PBEsol on r²SCAN+rVV10 geometries gives a free-standing (001) film of 6 cation layers cut from monoclinic (P21/c) ZrO2 (2×1 cell, bare, doped with 1 Al for Zr and 1 interstitial H per 54 Å² cell, dopants in the second cation layer) (remark: the same calculation in r2SCAN+rVV10 missed its lab check) a segregation energy from the film's middle (negative if favorable) of -0.734 eV per Al.
one-shot HSE06 on r²SCAN+rVV10 orbitals and geometries gives a free-standing (101) film of 6 cation layers cut from anatase (I41/amd) TiO2 (2×1 cell, bare, doped with 1 Al for Ti and 1 interstitial H per 39 Å² cell, dopants in the outermost cation layer) (remark: the same calculation in r2SCAN+rVV10 missed its lab check) a segregation energy from the film's middle (negative if favorable) of -0.469 eV per Al.